* W on Ga's site with added H near the interface of amorphous SiO2 on amorphous InGaZnO4 (model 2), 2.5 Å into the amorphous InGaZnO4 from interface 1: TASK (remark: one site in one model; the glass itself may hold the carrier; the passivant doesn't stay bonded at the defect; includes a wider rearrangement of the stack; its depth differs with its charge; the same calculation in HSE06 missed its lab check) transition level above valence band of amorphous InGaZnO4 (+1/0) 2.22 eV
* amorphous InGaZnO4, O atom (bonded to 2 In and 1 Ga at 1.83 to 2.25 Å), defect-free, quenched sample 3: r²SCAN (remark: such values missed their lab check; a learned potential made the glass) quadrupole coupling C_Q of ¹⁷O 3.33 MHz, field-gradient asymmetry η 0.66
* bare, distorted (100) surface of cubic TaN, surface Ta atom (bonded to 5 N, and to N of the adsorbate; 0.6 Å below the adsorbate-free surface's top heavy atom) beside intact adsorbed SiMe3(NMe2), coverage 0.65 × 10¹⁴ cm⁻²: PBEsol ΔSCF on r2SCAN+rVV10 geometries (remark: its lab check passed, but had no case like this; the thin slab distorts; the surface is metastable, as it has a lower form; the slab is probably too thin, so it may be 0.4 eV off; at best metastable, as a reacted form is lower) core-level Ta 4f7/2 binding-energy shift (relative to the substrate's own line) -0.03 eV
* elementary step BH2Cl* + * → BH2* + Cl* on Ir(111): rev-vdW-DF2 (remark: the barrier may be far too high, as the path may not begin at the reactant's lowest pose; further bonds break past the saddle) B-Cl distance in the transition state (breaking bond) 2.60 Å, magnitude of the transition state's imaginary frequency (rigid slab) 53 cm-1, net Bader charge on the adsorbate in the transition state -0.13 e, zero-point correction to the forward barrier 0.00 eV
* AlN(0001) with 75% of the surface Al atoms bearing NH2 and 25% bearing NH3, reaction N-H* + Si(nPr)(OMe)3 → N-Si(nPr)(OMe)2* + MeOH (Si(nPr)(OMe)3 = trimethoxy(propyl)silane), at a gas pressure of 10 Pa, in a 1.00 nm² simulation cell: transition-state theory on ωB97M-V//r2SCAN+rVV10 (remark: r2SCAN+rVV10 missed its lab check on sticking probabilities; a higher saddle may lie on the way; the polar slab has an unscreened field) log10 of the net rate per site in s⁻¹, ignoring competing reactions (150 °C) -14.8, log10 of the net rate per site in s⁻¹, ignoring competing reactions (250 °C) -12.8, log10 of the net rate per site in s⁻¹, ignoring competing reactions (350 °C) -11.5, log10 of the net rate per site in s⁻¹, ignoring competing reactions (450 °C) -10.5
* the gas-phase dissociative ionization e⁻ + CHClBr → CHBr⁺ + Cl + 2 e⁻: B2GP-PLYP-D3(BJ)//ωB97X-D3(BJ) (remark: not checked against measurements) thermochemical threshold energy at 0 K 12.52 eV
* an isolated pair of neutral Sc and Hf atoms, lowest electronic state found, head-on collision, by centre-of-mass energy: scalar-relativistic r2SCAN (remark: not checked against measurements) distance of closest approach (at 300 eV) 0.835 Å, distance of closest approach (at 1000 eV) 0.610 Å, distance of closest approach (at 3000 eV) 0.436 Å
* fully strained Si0.75Ge0.25(001)-(2×1) on the Si lattice, H-covered, in-plane strain −1.0%, reaction SiH4(g) + H* → SiH3* + H2(g) (exchange with a surface group; the molecule's Si atom gives one of its own H atoms to the leaving group, and takes the surface's) at a surface Si atom, 2.36 nm² surface cell: r2SCAN+rVV10 (remark: one random arrangement of the alloy) Si-Si distance at the transition state (a bond that the reaction forms) 3.61 Å, Si-H distance at the transition state (a bond that the reaction forms) 2.62 Å, H-H distance at the transition state (a bond that the reaction forms) 1.14 Å, Si-H distance at the transition state (a bond that the reaction breaks, shortest of 3) 1.49 Å, Si-H distance at the transition state (a bond that the reaction breaks, longest of 3) 1.65 Å, lower bound on the transition state's imaginary frequency 1072 cm-1
* Cu (111), bare, reaction [C6H5S]* + Ru(EtCp)2 → EtCp* + [C6H5S]Ru(EtCp) (Ru(EtCp)2 = bis(ethylcyclopentadienyl)ruthenium) at a full inhibitor layer of benzenethiol (bound by PhSH → C6H5S* + ½ H2; 5.4 per nm²), 1.48 nm² supercell: r2SCAN+rVV10 (remark: a surface atom is drawn up, over an unknown barrier; an inhibitor lifts off the surface, over an unknown barrier; an unconfirmed saddle) Bader charge of the reacting Cu atom at the transition state 0.49 e, Bader charge of the reacting S atom at the transition state -0.34 e, Bader charge of the reacting Ru atom at the transition state 0.62 e
* non-crystalline Ga-Zn oxide of metal composition Ga:Zn = 1:1, Zn atom (bonded to 4 O; 3.28 Å from the defect) at interstitial H (charge -1; as a hydroxyl; nearest metals Zn at 2.3 Å, Ga at 2.3 Å, Ga at 2.5 Å, Ga at 3.2 Å and Zn at 3.3 Å): r²SCAN (remark: not checked against measurements; a learned potential made the glass; it may ionize in a larger cell; metals trap two of the electrons, and in HSE06 such forms are almost never as stable as charge +1; includes a lasting rearrangement of the glass; without the cell's charged background, about 0.2 eV higher per unit of positive charge; with the core hole its sign may differ) initial-state Zn 1s binding-energy shift (relative to its element's mean in the defect-free film) -1.08 eV, initial-state Zn 1s binding-energy shift (relative to the same atom without the defect) 0.06 eV
* one Al adatom on Al(111) with substitutional In at x = 0.25 in the first atomic layer: transition-state theory on r2SCAN+rVV10 (remark: not checked against measurements; the added element's arrangement is assumed) rate per path of hopping in the easiest direction (25 °C) 22000 s⁻¹, rate per path of hopping in the easiest direction (100 °C) 910000 s⁻¹, rate per path of hopping in the easiest direction (250 °C) 6.3e+07 s⁻¹, rate per path of hopping in the easiest direction (400 °C) 6.6e+08 s⁻¹
* gas-phase dissociative electron attachment e⁻ + Ru(EtCp)Me(CO) → Ru(EtCp)(CO)⁻ + CH3: B2GP-PLYP-D3(BJ)//ωB97X-D3(BJ) (remark: not checked against measurements) thermochemical threshold energy at 0 K 1.26 eV